Crystal & System & Method & Remark & Result \\
\hline
α-quartz SiO2(0001) with 9.7 geminal silanols per nm² & recoil ejection of Si(OH)2 from the surface, outward momentum normal to the surface imparted to the entire Si(OH)2 moiety, attached via 2 Si–O bonds with its Si lying 1.00 Å beneath the topmost atom, 1.44 nm² simulation cell, 0 K & RPBE on r2SCAN geometries & not checked against measurements & frozen-fragment dissociation energy for loss of neutral Si(OH)2 10.30 eV \\
H-passivated Si(100)-2×1 (one H on every dimer atom) after H-to-F exchange at an areal density of 3.4 nm⁻² & recoil ejection of F from the surface, T = 0 K, cell area A = 1.18 nm², outward recoil ⊥ surface, outermost F bound to 1 surface Si & HSE06 on r2SCAN geometries & the same calculation in r2SCAN missed its lab check on differences between elements' cohesive energies & E_removal (neutral F to infinite separation, unrelaxed) 5.70 eV \\
bare amorphous InGaZnO4 & recoil ejection of O from the surface, kick along the outward normal to the O atom, which has 1 O-In and 1 O-Ga bonds to the surface and is outermost, 1.16 nm² cell at 0 K & r2SCAN+rVV10 on r2SCAN geometries & not checked against measurements; a learned potential made the glass & E_removal (neutral O to infinite separation, unrelaxed) 5.62 eV \\
(100)-oriented Si0.5Ge0.5 (2×1 surface reconstruction, termination of 1 Cl/dimer atom) & recoil ejection of Cl from the surface, kick 25° from the outward normal at a random open azimuth to the Cl atom, which has 1 Cl-Ge bond to the surface and is outermost, 1.22 nm² cell at 0 K & RPBE on r2SCAN geometries & not checked against measurements & E_removal (neutral Cl to infinite separation, unrelaxed) 3.27 eV \\
initially bare Mo(110), then modified (added H: 4.8 per nm²) & recoil ejection of Mo from the surface, kick along the outward normal to the Mo atom, which has 10 Mo-Mo and 2 Mo-H bonds to the surface and lies 1.10 Å below the highest atom, 0.84 nm² cell at 0 K & r2SCAN & this method missed its lab check on differences between elements' cohesive energies & E_removal (neutral Mo to infinite separation, unrelaxed) 7.49 eV \\
clean MgO(100) & recoil ejection of O from the surface, kick 25° from the outward normal at a random open azimuth to the O atom, which has 5 O-Mg bonds to the surface and is outermost, 1.41 nm² cell at 0 K & HSE06 on r2SCAN geometries & not checked against measurements & E_removal (neutral O to infinite separation, unrelaxed) 9.02 eV \\
hydroxylated monoclinic HfO2(-111), with 2.3 terminal OH and 2.3 bridging OH per nm², then modified (OH replaced by Cl: 3.1 per nm²) & recoil ejection of Cl from the surface, Cl bonded to 2 Hf atoms of the slab and 0.28 Å lower than the highest atom, initial velocity along the outward normal, 1.31 nm² supercell, T = 0 K & r2SCAN & not checked against measurements & E_removal (neutral Cl to infinite separation, unrelaxed) 5.69 eV \\
Cu(100), with half a layer of Cl in fourfold hollows (c(2×2)) & recoil ejection of Cl from the surface, outermost Cl atom with 4 Cl-Cu bonds to the surface, recoil along the outward surface normal, 1.01 nm² cell, 0 K & RPBE on r2SCAN geometries & the same calculation in r2SCAN missed its lab check on differences between elements' cohesive energies & E_removal (neutral Cl to infinite separation, unrelaxed) 2.72 eV \\
rearranged form of bare β-Si3N4(0001) & recoil ejection of N from the surface, kick 50° from the outward normal at a random open azimuth to the N atom, which has 2 N-Si bonds to the surface and is outermost, 1.50 nm² cell at 0 K & HSE06 on r2SCAN geometries & not checked against measurements & E_removal (neutral N to infinite separation, unrelaxed) 7.47 eV \\
bare GaAs(110) & recoil ejection of As from the surface, kick 25° from the outward normal at a random open azimuth to the As atom, which has 3 As-Ga bonds to the surface and is outermost, 1.35 nm² cell at 0 K & r2SCAN & not checked against measurements & E_removal (neutral As to infinite separation, unrelaxed) 5.75 eV \\
initially bare TiN(100), then modified (added O: 5.6 per nm²) & recoil ejection of O from the surface, kick along the outward normal to the O atom, which has 2 O-Ti bonds to the surface and is outermost, 0.71 nm² cell at 0 K & RPBE on r2SCAN geometries & not checked against measurements & E_removal (neutral O to infinite separation, unrelaxed) 8.14 eV \\
Ge(100)-(2×1), with one SH and one H on each dimer, and every SH on the same side of the row & recoil ejection of Ge(SH) from the surface, entire Ge(SH) fragment knocked perpendicularly away from the surface, initially held by 3 Ge–Ge bonds with its Ge atom 2.38 Å lower than the highest atom, lateral cell area 1.28 nm², 0 K & PBEsol on r2SCAN geometries & the same calculation in r2SCAN missed its lab check on differences between elements' cohesive energies & frozen-fragment dissociation energy for loss of neutral Ge(SH) 4.96 eV \\